With r2SCAN meta-GGA, we obtain for La₂Zn₄GaAl₃ [P4̄m2] a R(450 nm) of 57 %, a R(550 nm) of 58 %, a R(633 nm) of 59 % and a R(650 nm) of 59 %. Calculations on Zr₆PdTe₂ [P6̄2m] with r2SCAN meta-GGA yield an average QTAIM charge of Zr of 0.96 e, an average QTAIM charge of Pd of -2.27 e and an average QTAIM charge of Te of -1.74 e. Calculations on NiCr₂S₄ [C2/m] with r2SCAN meta-GGA yield a hole effective mass along the b axis of 0.62 m₀, a hole effective mass mh* at 11° from [100] of 2.3 m₀ and an effective mass of holes at 11° to the ab-plane normal of 3.8 m₀. Calculations on Zr2TaSi2 [P4/mbm] with r2SCAN meta-GGA (remark: metallic, and in good metals electrons carry most of the heat) yield an electronic thermal conductivity κe at 300 K estimated using the Wiedemann-Franz law of 48 W m⁻¹ K⁻¹, a ratio of bulk to shear moduli (K/G) of 1.43, a compressional wave velocity of 6.36 km/s, a speed of sound (transverse waves) of 3.83 km/s, a mean sound speed of 4.23 km/s, a ΘD of 484 K and a minimum lattice thermal conductivity of 1.2 W m⁻¹ K⁻¹. Calculations on ErPtGe2 [Immm] with r2SCAN meta-GGA yield a C11 of 197 GPa, a C12 of 64.9 GPa, a C13 of 107 GPa, a C22 of 258 GPa, a C23 of 79.8 GPa and a C33 of 183 GPa. With r²SCAN+rVV10, we obtain for C₁₅H₁₅F₂N₃O₄S [P1̄] a mean C Bader volume of 9.6 Å^3, a mean H Bader volume of 5.8 Å^3, a mean O Bader volume of 17.3 Å^3, a mean N Bader volume of 11.6 Å^3, a mean S Bader volume of 17.9 Å^3 and a mean F Bader volume of 14.9 Å^3. With r2SCAN meta-GGA, we obtain for Sr₂Ir₄Sn₃Sb [P4̄m2] a number of 5s electrons per antimony atom in filled states of 1.6, a band center ε_5s − EF of occupied Sb states of -10.24 eV, a number of 5p electrons per antimony atom in filled states of 3.4 and a band center ε_5p − EF of occupied Sb states of -4.09 eV. Calculations on Rh₂O₂F₃ [C2/c] with r2SCAN meta-GGA yield a C46 of -18.3 GPa.